Bi₂₄PdSb₇S₄₈ (space group #1) by r2SCAN+rVV10 → formation energy from the elements -0.37 eV per atom
LaNi₂In₂ intermetallic (space group #12) by r2SCAN+rVV10 → formation energy from the elements -0.45 eV per atom
ordered ZnGeSb₀.₅P₁.₅ (space group #5) by r2SCAN+rVV10 → formation energy from the elements -0.18 eV per atom
MnNi₆Al intermetallic (space group #123) by DFT-r2SCAN → formation energy from the elements -0.30 eV per atom
Ga₂GeS (space group #33) by DFT-r2SCAN → formation energy from the elements -0.37 eV per atom
CeNiTeO₆ (space group #102) by r2SCAN+U → formation energy from the elements -2.01 eV per atom
Y3IrO6 (space group R-3) by DFT-HSE06 → formation energy from the elements -2.94 eV per atom
ordered ZnTe₀.₁₂₅Se₀.₈₇₅ (space group #216) by DFT-HSE06 → formation energy from the elements -0.83 eV per atom
sodium neodymium oxide NaNdO₂ (space group #141) by DFT-r2SCAN → formation energy from the elements -2.87 eV per atom
Ca3GeBr2 (space group Immm) by DFT-HSE06 → formation energy from the elements -1.40 eV per atom
silver tantalum vanadium fluoride Ag₄Ta₇VF₄₈ (space group #1) by r2SCAN+D4 → formation energy from the elements -3.02 eV per atom
calcium gallium phosphide CaGaP (space group #62) by r2SCANh → formation energy from the elements -0.95 eV per atom
RaPt₅ intermetallic (space group #191) by DFT-r2SCAN → formation energy from the elements -0.48 eV per atom
Ca7MnRu16O48 (space group P-31m) by DFT-r2SCAN → formation energy from the elements -1.60 eV per atom
thorium tantalum carbide ThTaC₂ (space group #166) by DFT-r2SCAN → formation energy from the elements -0.48 eV per atom
Nb₃AsTe₃ (space group #176) by DFT-r2SCAN → formation energy from the elements -0.64 eV per atom
lanthanum palladium selenide LaPd₃Se₄ (space group #223) by r2SCAN+rVV10 → formation energy from the elements -0.99 eV per atom
Ca2Ir2Ga (space group Immm) by DFT-r2SCAN → formation energy from the elements -0.64 eV per atom
calcium manganese phosphide CaMn₂P₂ (space group #139) by DFT-r2SCAN → formation energy from the elements -0.92 eV per atom
Y₃Rh₂Cd₃ intermetallic (space group #189) by DFT-r2SCAN → formation energy from the elements -0.61 eV per atom
strontium phosphide SrP₃ (space group #12) by r2SCAN+rVV10 → formation energy from the elements -0.80 eV per atom
Sr3Al2O6 (space group R3) by DFT-r2SCAN → formation energy from the elements -3.19 eV per atom; vs measured: Sr3Al2O6 (Pa-3): formation enthalpy = -844.79 kcal/mol (298 K)
ScVO4 (space group Cmcm) by r2SCAN+U → formation energy from the elements -3.05 eV per atom
potassium yttrium ruthenium hydride KYRuH₆ (space group #216) by DFT-r2SCAN → formation energy from the elements -0.49 eV per atom
Cu2HgSiTeS3 (space group Cm) by r2SCAN+rVV10 → formation energy from the elements -0.37 eV per atom
Ru₃PdAl₄ intermetallic (space group #47) by DFT-r2SCAN → formation energy from the elements -0.83 eV per atom
Sm₂SeS₂ (space group #71) by r2SCAN+rVV10 → formation energy from the elements -2.30 eV per atom
Cu2MgSiSe4 (space group Pmn21) by DFT-r2SCAN → formation energy from the elements -0.64 eV per atom
Ti₃₂Ge₈Si₂₄B (space group #8), no spin by DFT-r2SCAN → formation energy from the elements -0.72 eV per atom
Fe48Sn15Ge (space group Fmm2) by DFT-r2SCAN → formation energy from the elements 0.06 eV per atom
Rb2Ir3O8 (space group C2/m) by DFT-r2SCAN → formation energy from the elements -1.11 eV per atom
scandium germanide Sc₅Ge₃ (space group #193) by r2SCAN+rVV10 → formation energy from the elements -0.94 eV per atom